First-principles data

Task: estimate the GGA-PBEsol result for KRb2Cu3AsP (space group R3m).
Answer: average electron effective mass 0.44 m0